DFT results

Q: What does DFT-r2SCAN give for an In atom (bonded to 5 O; 1.95 Å from the defect) at an O vacancy (charge +2; the missing O was bonded to 3 In; nearest metals In at 1.9 Å, In at 2.2 Å, In at 2.5 Å, In at 3.0 Å and In at 3.2 Å) in indium zinc oxide (amorphous, 2 In per 1 Zn) (remark: not checked against measurements; a learned potential made the glass; without the cell's charged background, about 0.2 eV higher per unit of positive charge; with the core hole its sign may differ)?
A: The In 1s binding energy shift in the initial-state approximation, relative to the In mean in the pristine film is 0.38 eV and the initial-state In 1s core-level binding energy shift relative to the same atom in the defect-free structure is 0.27 eV.

Task: estimate the DFT-r2SCAN result for an In atom (bonded to 6 O; 3.00 Å from the defect) at an O vacancy holding one H (charge -1; as H on metal; the missing O was bonded to 1 In and 2 Ga; nearest metals Ga at 1.7 Å, Ga at 1.9 Å, In at 1.9 Å, In at 3.2 Å and In at 3.3 Å) in indium gallium oxide (amorphous, 2 In per 1 Ga) (remark: not checked against measurements; a learned potential made the glass; it may ionize in a larger cell; metals trap two of the electrons, and in HSE06 such forms are almost never as stable as charge +1; without the cell's charged background, about 0.2 eV higher per unit of positive charge; with the core hole its sign may differ).
Answer: In 1s binding energy shift in the initial-state approximation, relative to the In mean in the pristine film 0.10 eV and initial-state In 1s core-level binding energy shift relative to the same atom in the defect-free structure -0.07 eV

Q: What does DFT-r2SCAN give for an In atom (bonded to 5 O; to 6 O without the defect; 3.11 Å from the defect) at interstitial H (charge -1; as a hydroxyl; nearest metals Zn at 2.5 Å, In at 2.7 Å, In at 2.9 Å, In at 2.9 Å and In at 3.1 Å) in indium zinc oxide (amorphous, 5 In per 1 Zn) (remark: not checked against measurements; a learned potential made the glass; it may ionize in a larger cell; metals trap two of the electrons, and in HSE06 such forms are almost never as stable as charge +1; includes a lasting rearrangement of the glass; without the cell's charged background, about 0.2 eV higher per unit of positive charge; with the core hole its sign may differ)?
A: The In 1s binding energy shift in the initial-state approximation, relative to the In mean in the pristine film is -0.11 eV and the initial-state In 1s core-level binding energy shift relative to the same atom in the defect-free structure is 0.07 eV.